DFT results

With DFT (r2SCAN), we obtain for tetragonal Bi2Ti2O7 (100) in P4_1 a surface energy σ of 0.7 J/m^2.

Calculations on tetragonal Sr4Sb2Se (100) in I-42d (another cut) with r2SCAN+rVV10 yield a surface energy σ of 0.7 J/m^2.

With DFT (r2SCAN), we obtain for the (301) surface of Pd5Zn2In2 in P4/mmm a surface energy σ of 1.1 J/m^2.

With DFT (r2SCAN), we obtain for tetragonal Ag2Au3 (100) in P4/m a surface energy σ of 1.1 J/m^2.

With DFT (r2SCAN), we obtain for the (0001) surface of BaSr3In6Ga2Ge15 in R3 (remark: may be polar) a surface energy σ of 0.8 J/m^2.

With DFT (r2SCAN), we obtain for the (121) surface of GdAlNb2O6 in Ima2 a surface energy σ of 1.6 J/m^2.

Calculations on hexagonal Ti2InP (20-21) in P6_3/mmc with DFT (r2SCAN) yield a surface energy σ of 1.3 J/m^2.

Calculations on the (116) surface of TiVTc4 in P4/mmm with DFT (PBEsol) yield a surface energy σ of 3.2 J/m^2.

With r2SCAN+rVV10, we obtain for the (101) surface of Cs2PdI2Cl4 in I4/mmm a surface energy σ of 0.2 J/m^2.

With DFT (r2SCAN), we obtain for hexagonal Ta2MoN3 (11-20) in P-62m a surface energy σ of 2.3 J/m^2.

With DFT (r2SCAN), we obtain for orthorhombic Ta10Ga5GeC2 (101) in Amm2 a surface energy σ of 2.4 J/m^2.

With DFT (r2SCAN), we obtain for the (01-1) surface of Cu2ZnSnSeS3 in P1 a surface energy σ of 0.5 J/m^2.

With DFT (r2SCAN), we obtain for tetragonal Cu6Zn6Ge (112) in I4/mmm a surface energy σ of 1.1 J/m^2.

Calculations on orthorhombic Mg5WC4 (021) in Pmmn with DFT (r2SCAN) yield a surface energy σ of 1.6 J/m^2.

Calculations on rhombohedral Sc3ON (01-15) in R-3 with DFT (r2SCAN) yield a surface energy σ of 1.5 J/m^2.

Calculations on tetragonal ScGaTeO6 (100) in P4_2nm with DFT (r2SCAN) yield a surface energy σ of 1.3 J/m^2.

With DFT (r2SCAN), we obtain for trigonal Mo4N2H (01-11) in P-3m1 a surface energy σ of 2.8 J/m^2.

Calculations on cubic La6In2B (331) in Fm-3m with DFT (r2SCAN) yield a surface energy σ of 0.8 J/m^2.

With DFT (r2SCAN), we obtain for cubic Cu12FeAl3S16 (100) in I-43m a surface energy σ of 0.8 J/m^2.

With DFT (r2SCAN), we obtain for orthorhombic BeGa4S7 (110) in Imm2 a surface energy σ of 0.6 J/m^2.

With r2SCAN+rVV10, we obtain for tetragonal ordered Hg0.5Zn0.5O (112) in I-4m2 a surface energy σ of 0.7 J/m^2.

With DFT (r2SCAN), we obtain for tetragonal CsZr4O4(AsO4)3 (101) in P-42m (remark: may be polar) a surface energy σ of 0.8 J/m^2.

Calculations on rhombohedral CdAlGe3Si3AsS (11-26) in R3m with DFT (r2SCAN) (remark: may be polar) yield a surface energy σ of 1.1 J/m^2.

With DFT (r2SCAN), we obtain for tetragonal ScCuAl4 (118) in I4/mmm a surface energy σ of 1.4 J/m^2.